Task: estimate the r2SCAN+rVV10 result for a C atom (in C12H33HfN4; bonded to 3 H and N; C-N 1.45 Å; one of 3 alike) of reacted Hf(NEtMe)4 (turned into C12H33HfN4 (with H from the slab, on O)) on (0001) surface of β-Si3N4 with OH and NH coverages of 6.0 and 6.0 nm⁻² (coverage 0.67 per nm²) (remark: the surface is metastable, as it has a lower form; other products may be lower).
Answer: shortest C–H bond 1.09 Å, longest C-H bond distance 1.10 Å and vertical position with respect to the top non-H surface atom prior to adsorption 5.1 Å

Q: What does r2SCAN+rVV10 give for CF3COOH(ads) on bare monoclinic-phase HfO2(-111) (coverage 0.76 per nm², intact) (remark: at best metastable, as a reacted form is lower in r2SCAN+rVV10; a bond of the surface opens)?
A: The d_min(O_ads-Hf_surf) is 2.05 Å, the d_min(C_ads-O_surf) is 1.40 Å, the shortest hydrogen-to-acceptor distance, O-H···O, with the H from the adsorbate is 1.81 Å, the largest C-O bond length change upon adsorption is 0.138 Å, the largest O-H bond length change upon adsorption is 0.026 Å and the largest C-F bond length change upon adsorption is 0.014 Å.

Q: What does harmonic transition-state theory on r2SCAN+rVV10//rev-vdW-DF2 give for the reaction SiH3N(CH3)2* → N(CH3)2* + SiH3* on Si-terminated C54-TiSi2(111) precovered with 3.9 (Cp) per nm² (1.82 nm² cell) (remark: the same calculation in rev-vdW-DF2 missed its lab check on clean surfaces' barriers; the layer has a lower arrangement that the search missed; the surface itself rearranges; the layer rearranges into a higher form than its reference, and a lower one may exist; getting through the layer probably has a higher barrier; may be too fast, as any rise to the separated fragments isn't counted)?
A: The log10 γ (reaction probability per gas-phase collision with the surface, no blocking by the layer, 300 °C) is -12.5.

Task: estimate the r2SCAN result for an O atom (bonded to 1 In and 3 Zn; 3.30 Å from the defect) at an O vacancy holding one H (charge -1; as H on metal; the missing O was bonded to 2 In and 1 Zn; nearest metals In at 1.7 Å, Zn at 1.8 Å, In at 2.6 Å, Zn at 2.8 Å and In at 3.0 Å) in amorphous In-Zn oxide (In:Zn = 1:5) (remark: not checked against measurements; a learned potential made the glass; it may ionize in a larger cell; metals trap two of the electrons, and in HSE06 such forms are almost never as stable as charge +1; without the cell's charged background, about 0.2 eV higher per unit of positive charge; with the core hole its sign may differ).
Answer: initial-state contribution to the O 1s binding energy shift from the average over O atoms in the defect-free film -0.64 eV and initial-state O 1s core-level shift (CLS) from the same atom's binding energy in the pristine structure -0.07 eV

Q: What does PW6B95-D3(BJ)//ωB97X-D3(BJ) give for the gas-phase protolysis MoBr4 + CH3OH → Mo(CH3O)Br3 + HBr (remark: the same calculation in ωB97M-V missed its lab check on transition metals' reaction enthalpies)?
A: The ΔrH(298 K) is 25.5 kJ mol⁻¹.

Task: estimate the RPBE on rescaled r2SCAN geometries result for a pair of substitutional titanium (replacing ruthenium) and interstitial boron atoms in Ru (P63/mmc, #194) (96-site supercell, 2.12 Å apart, sharing 2 host neighbours, B beside 5 Ru) (remark: not checked against measurements).
Answer: Eb (positive if bound) 0.133 eV

Task: estimate the r2SCAN on HSE06 geometries result for H_i in InP (charge 0, spin 1/2, about C3v symmetry, nucleus: In with 4 P at 2.55 to 2.56 Å, 4.23 Å from the atom with the most spin, mean of 3 alike) (remark: this charge is never the stable one; the isotropic part lacks core polarization; in a test radical the isotropic part was over 25% off the all-electron value).
Answer: ¹¹⁵In isotropic hyperfine constant 154 MHz and ¹¹⁵In anisotropic HF coupling A_aniso (A∥ = A_iso + 2A_aniso) 6.72 MHz

Q: What does HSE06 on r2SCAN geometries give for GaSb (F-43m, #216) (under a constant hydrostatic pressure of 4 GPa, in tension along [100], other stresses relaxed, stress and strain counted from the hydrostatic state) (remark: on a coarse k-mesh that may miss the band edges)?
A: The energy gap Eg at the strain of maximum r2SCAN stress is 0.00 eV.

Q: What does r2SCAN give for Si_Ge in quartz-type GeO2 (charge 0, C2 symmetry, local vibrational mode: the 3rd highest of 10) (remark: its lab check passed, but had no case like this; may lie within the host's longitudinal optical band)?
A: The vibrational frequency in the harmonic approximation is 1018 cm^-1 and the harmonic wavenumber for ²⁸Si → ³⁰Si isotopic substitution at the Si atom of the defect is 1011 cm^-1.

Q: What does BEEF-vdW on rescaled rev-vdW-DF2 geometries give for Rh in place of one Ta atom 0.9 Å below the N-terminated ε-TaN(10-11) surface (remark: the same calculation in rev-vdW-DF2 missed its lab check on pure metals; a host atom moved far off its site)?
A: The Rh_Ta defect formation energy with chemical potentials from solid Rh and solid Ta is 1.69 eV and the segregation energy E_seg with respect to the same type of site at a depth of 3.3 Å (negative if this site is favoured) is -1.31 eV.

Task: estimate the HSE06 on r2SCAN+rVV10 geometries result for an unsupported 6-cation-layer (100) slab cleaved from ferroelectric o-Hf0.5Zr0.5O2 (Pca21) (polar axis c, Hf and Zr in alternate planes, bare) (remark: not checked against measurements; it may have no barrier to the lower form; only metastable).
Answer: surface energy per unit area (mean of both faces) 1.45 J/m2, total energy relative to the bulk m-phase (P21/c) 450.8 meV per cation and vacuum level on the side the polarization points toward minus that on the opposite side -0.20 eV

Task: estimate the HSE06 on r2SCAN geometries result for an In atom (bonded to 5 O; 3.34 Å from the defect) at interstitial H (charge -1; as a hydroxyl; nearest metals In at 2.5 Å, In at 2.7 Å, In at 2.8 Å, In at 3.2 Å and In at 3.3 Å) in amorphous In-Ga-Zn oxide (In:Ga:Zn = 4:1:1) (remark: such values missed their lab check, which had only other elements; a learned potential made the glass; metals trap two of the electrons, and in HSE06 such forms are almost never as stable as charge +1; includes a lasting rearrangement of the glass).
Answer: C_Q(¹¹⁵In) 393 MHz

Task: estimate the r2SCAN result for the recoil ejection of AlF from the surface of fluorinated α-Al2O3(0001), with 15.3 bridging F per nm², then modified (O replaced by 2 F: 0.7 per nm²) (kick along the outward normal to the group AlF as a whole, which has 3 Al-F bonds to the surface and whose Al lies 1.63 Å below the highest atom, 1.37 nm² cell at 0 K).
Answer: pre-kick mean Al-F bond length to the surface 1.71 Å, intragroup Al-F bond length before the kick 1.63 Å, summed Bader atomic charges of the moiety before the momentum kick 1.70 e, net atomic charge from Bader analysis of the Al atom about to be kicked 2.53 e and average QTAIM charge of the F atoms directly bonded to it before the impulse -0.86 e

Q: What does r2SCAN molecular dynamics give for the recoil ejection of Mg from the surface of initially bare MgO(100), with O replaced by 2 F at 5.7 per nm² (kick along the outward normal to the Mg atom, which has 3 Mg-O and 2 Mg-F bonds to the surface and lies 2.27 Å below the highest atom, 1.41 nm² cell at 0 K, one trajectory after a recoil of 13.92 eV)?
A: The net potential-energy increase ΔEp after 51.69 fs is 10.84 eV, the net potential-energy increase ΔEp after 65.86 fs is 11.10 eV, the net potential-energy increase ΔEp after 82.29 fs is 11.25 eV, the net potential-energy increase ΔEp after 100 fs is 11.86 eV and the net potential-energy increase ΔEp after 118 fs is 11.62 eV.

Q: What does r2SCAN give for a Zn atom (bonded to 4 O; 3.17 Å from the defect) at an O vacancy holding two H (charge 0; as two H on metals; the missing O was bonded to 2 Ga and 1 Zn; nearest metals Zn at 1.7 Å, Ga at 2.3 Å, Ga at 2.3 Å, Zn at 3.4 Å and Ga at 3.4 Å) in amorphous Ga-Zn-O with Ga:Zn = 1:2 (remark: not checked against measurements; a learned potential made the glass; with the core hole its sign may differ)?
A: The initial-state contribution to the Zn 1s binding energy shift from the average over Zn atoms in the defect-free film is 0.20 eV and the initial-state Zn 1s core-level shift (CLS) from the same atom's binding energy in the pristine structure is 0.18 eV.

Task: estimate the rev-vdW-DF2 result for HCO(ads) on Rh(211) (1.7 CH3C5H4/nm² preadsorbed) (1.78 nm² cell) (remark: the layer rearranges into a lower form than its reference).
Answer: sum of net atomic Bader charges over the adsorbate -0.33 e, adsorbate-induced work function change 0.01 eV and maximum harmonic vibrational wavenumber of the adsorbate 2810 cm^-1

Task: estimate the detailed balance with unit sticking on RPBE//rev-vdW-DF2 result for Si-terminated HfSi(210) (lattice constants b < c < a) with adsorbed SiI4 (remark: the same calculation in rev-vdW-DF2 missed its lab check on binding energies; an adsorbate has partly split; a pose with a barely broken bond is lower; some starts fell apart, so it may be short-lived).
Answer: log10 of the thermal desorption rate constant k_des in s⁻¹ at 200 °C 2.8, log10 of the thermal desorption rate constant k_des in s⁻¹ at 300 °C 5.1 and log10 of the thermal desorption rate constant k_des in s⁻¹ at 400 °C 6.7

Q: What does ωB97X-D3(BJ) give for the abstraction GeH4(g) + NH2(g) → GeH3(g) + NH3(g)?
A: The R_Ge–H (reacting bond in reactant 1) is 1.53 Å, the MBO(Ge–H) for the reacting bond in the first reactant is 0.96 and the Hirshfeld charge q_Ge in reactant 1 is 0.24 e.

Q: What does r2SCAN give for Li_i in cubic ZnS (in the lowest form on its migration path) (remark: not checked against measurements)?
A: The diagonal component of the isotropic elastic dipole tensor, P11 = P22 = P33 (charge state +1, EF at VBM, positive for lattice expansion) is 5.5 eV.

Q: What does binary-encounter-Bethe (BEB) theory on G0W0 levels//ωB97X-D3(BJ) give for gaseous Si(OH)2(OMe)2 (name: dihydroxydimethoxysilane) (remark: not checked against measurements)?
A: The Maxwellian-averaged ionization rate coefficient at an electron temperature of 2 eV is 1.8e-16 m³/s, the Maxwellian-averaged ionization rate coefficient at an electron temperature of 3 eV is 1.9e-15 m³/s, the Maxwellian-averaged ionization rate coefficient at an electron temperature of 5 eV is 1.5e-14 m³/s and the Maxwellian-averaged ionization rate coefficient at an electron temperature of 10 eV is 9.2e-14 m³/s.

Q: What does RPBE give for Ru on the Sc sublattice at the Σ3 (112)[1-10] symmetric tilt GB of Cu3Au-structured Al3Sc (one solute atom per 1.64 nm²) (remark: not checked against measurements; the cut leaves faces that lie above the crystal's plain ones)?
A: The ΔW_sep per solute atom (Rice-Wang), as-cleaved solute site, negative for embrittlement is 0.04 eV.

Task: estimate the PBEsol + non-self-consistent spin-orbit coupling on rescaled r2SCAN geometries result for a free-standing (111) slab, 0.71 nm thick, of Au (Fm-3m, #225) (3 atomic layers, with 6.8 F atoms/nm² adsorbed in an ordered layer on the top face, 300 K, current along [1-21]) (remark: not checked against measurements).
Answer: ballistic conductance per unit width G/W 6.77 G₀/nm, ballistic conductance per unit area 0.742 ×10¹⁵ S/m², area-normalized ballistic conductance relative to bulk 0.840, (σ/τ)/(σ/τ)_bulk at equal constant τ 0.684 and fraction of the adsorbate-free film's ballistic conductance along the same lattice direction 0.807

Q: What does rev-vdW-DF2//r2SCAN+rVV10 give for the etch step (*Ge)(*Si)GeCl2 + H(g) → (*Si)GeHCl2 + *Ge• (H• breaking the Ge-Ge back bond; once the site has reacted with 1 Cl2) on Si0.5Ge0.5(100)-(2×1), with one Cl on each dimer atom (at a site with one Ge that starts bonded to Cl at 2.18, Cl at 2.27, Si at 2.44 and Ge at 2.52 Å, whose 2.52 Å bond breaks, 1.22 nm² cell) (remark: not checked against measurements; includes the strain of a crowded layer; one random arrangement of the alloy; other bonds change too)?
A: The ΔE_rxn from isolated reactants to product is -1.77 eV.

Q: What does rev-vdW-DF2 give for the SiH4 adsorbate on the CoSi(100) slab with mixed Co–Si termination and a pre-existing adlayer of 3.4 CH2CHCH2 units per nm² (1.17 nm² cell) (remark: this method missed its lab check on clean surfaces; the layer rearranges into a higher form than its reference, and a lower one may exist; it may split as it lands)?
A: The adsorption energy E_ads (negative = bound) is -0.77 eV and the ΔE_ads relative to the clean surface (positive = weaker adsorption) is 0.30 eV.